{"formula": "Li2CdSnGe2", "sg": "R3m", "case": "neutral Ge-on-Sn antisite, 24-atom cell", "xc": "DFT-PBEsol", "density of states within about 0.4 eV of the Fermi level [states/eV per atom]": 0.203}
{"formula": "tetragonal ZrCoNiSi2", "sg": "I-4m2, No. 119", "case": "zirconium-site scandium (Sc(Zr)), 1/5 substitution", "xc": "DFT-r2SCAN", "density of states within about 0.4 eV of the Fermi level [states/eV per atom]": 0.431, "spin polarisation near the Fermi level [%]": 7.97, "largest spin moment on one atom [μB]": 0.894}